First-principles data

r2SCAN meta-GGA gives cubic Mg₁₁Rh₂ (#217) (remark: metallic, and in good metals electrons carry most of the heat) a bulk/shear modulus ratio of 1.88, a P-wave velocity VP of 5.59 km s⁻¹, a shear wave velocity of 3.12 km s⁻¹, a Debye-averaged speed of sound of 3.47 km s⁻¹, a θD of 385 K and a minimum phonon thermal conductivity of 0.91 W/m-K.

r2SCAN meta-GGA gives tetragonal Fe₄PdAl₅ (#123) (remark: metallic, and in good metals electrons carry most of the heat) a bulk/shear modulus ratio of 1.48, a P-wave velocity VP of 6.23 km s⁻¹, a shear wave velocity of 3.71 km s⁻¹, a Debye-averaged speed of sound of 4.11 km s⁻¹, a θD of 525 K and a minimum phonon thermal conductivity of 1.4 W/m-K.